[r2SCAN molecular dynamics] InP (F-43m), recoiling P atom, bonded to 4 In, 144-atom cell at 0 K, kicked about 3° off [110], 33° from pointing at a bonded neighbour, on a line that passes 0.2 Å from the P atom 4.2 Å ahead, one trajectory after a recoil of 17.2 eV: PKA kinetic energy at t = 38.76 fs = 6.70 eV, PKA kinetic energy at t = 57.2 fs = 4.95 eV, PKA kinetic energy at t = 86.97 fs = 3.04 eV, PKA kinetic energy at t = 131.93 fs = 0.57 eV, PKA kinetic energy at t = 194.4 fs = 0.16 eV, PKA kinetic energy at t = 293.54 fs = 0.55 eV
[r2SCAN molecular dynamics] MoS2 (moly disulfide), sulfur recoil atom, 2H, bonded to 3 Mo, 150-atom periodic cell, 0 K, lattice optimised with r2SCAN+rVV10, PKA direction about 3° off the backward extension of a bond, 98° from the closest bond, 133° off the c axis, path 0.2 Å from the S atom lying 4.8 Å ahead, ER = 9.09 eV (single run): PKA kinetic energy at t = 4.37 fs = 8.57 eV, PKA kinetic energy at t = 5.93 fs = 8.21 eV, PKA kinetic energy at t = 9.18 fs = 7.36 eV, PKA kinetic energy at t = 12.61 fs = 6.39 eV, PKA kinetic energy at t = 18.29 fs = 4.90 eV, PKA kinetic energy at t = 27.29 fs = 3.12 eV
[r2SCAN molecular dynamics] WS2 (tungsten(IV) sulfide), tungsten recoil atom, 2H, 6-fold S-coordinated, 150 atoms at 0 K, r2SCAN+rVV10 cell, knock-on direction ~3° off [10-10], 65° off a bond direction, 1.4 Å miss distance to the W atom 2.8 Å downstream, E_PKA = 35.7 eV, one trajectory: PKA kinetic energy at t = 8.59 fs = 32.64 eV, PKA kinetic energy at t = 12.48 fs = 30.00 eV, PKA kinetic energy at t = 18.64 fs = 25.92 eV, PKA kinetic energy at t = 27.71 fs = 18.63 eV, PKA kinetic energy at t = 43.44 fs = 5.12 eV, PKA kinetic energy at t = 62.55 fs = 0.63 eV
[r2SCAN molecular dynamics] GaP (gallium monophosphide) (#216), gallium recoil atom, 4-fold coordinated by P, 144 atoms in the cell, 0 K, knock-on direction ≈3° from [100] and 53° from an outward bond vector, P atom 4.2 Å ahead and 1.8 Å off that line, one run with recoil energy 18.8 eV: PKA kinetic energy at t = 6.01 fs = 17.85 eV, PKA kinetic energy at t = 7.61 fs = 17.34 eV, PKA kinetic energy at t = 12.57 fs = 15.55 eV, PKA kinetic energy at t = 17.82 fs = 13.95 eV, PKA kinetic energy at t = 27.12 fs = 12.33 eV, PKA kinetic energy at t = 38.94 fs = 10.98 eV